DFT results

With r2SCAN meta-GGA, we obtain for the (100) surface of Ga2 Rh2 Sr1 (space group P4/nmm) (6.5 Å film) a near-Fermi-level density of states (DOS, window half-width ≈ 0.2 eV) of 0.434 states/eV per atom.